At the DFT-r2SCAN level, an O atom (bonded to 2 In and 1 Ga; 2.84 Å from the defect) at an O vacancy (charge +2; the missing O was bonded to 2 In and 1 Ga; nearest metals In at 2.3 Å, Ga at 2.3 Å, In at 2.4 Å, Ga at 3.2 Å and In at 3.4 Å) in amorphous ternary oxide containing indium and gallium in a mole ratio of 3 to 1 (remark: such values missed their lab check; a learned potential made the glass; includes a lasting rearrangement of the glass) shows a ¹⁷O NMR quadrupolar coupling parameter C_Q of 6.10 MHz and a η_Q of 0.34.
According to DD-PBE0 on r2SCAN+rVV10 geometries, rutile-phase TiO2 containing 1 La in place of Ti and 1 Cl in place of O per 16 formula units (stress-free Cm structure, most stable atomic arrangement found) (remark: not checked against measurements; the rutile cell can't hold a distortion that may lower it; its symmetry isn't settled) has a computed E_g of 3.49 eV.